Calculated properties

1. TiNi4P2 (P4_2/mnm), (001) slab, 5.3 Å thin film: HSE06 hybrid DFT calculated band gap 0.00 eV
2. Fe3Pd5 (P4/mmm), (110) slab, 3.8 Å thin film: PBEsol+SOC calculated band gap 0.00 eV